Computed values

r²SCAN predicts that ZrPd₄As₂ (space group P4₂/mnm) has an absorption of a small sphere in water (400 to 700 nm) of 18 μm²/μm³ and an absorption of a small sphere in water (700 to 1350 nm) of 5.6 μm²/μm³. r²SCAN predicts that Ag9In4 (space group P-43m) has an absorption of a small sphere in water (400 to 700 nm) of 12 μm²/μm³ and an absorption of a small sphere in water (700 to 1350 nm) of 2.2 μm²/μm³. r²SCAN gives Fe₂NiB₂ (space group P4/mbm) an absorption of a small sphere in water (400 to 700 nm) of 14 μm²/μm³ and an absorption of a small sphere in water (700 to 1350 nm) of 5.3 μm²/μm³. r²SCAN predicts that Ca₈Rh₃Pt₂ (space group Cmmm) has an absorption of a small sphere in water (400 to 700 nm) of 29 μm²/μm³ and an absorption of a small sphere in water (700 to 1350 nm) of 6.4 μm²/μm³.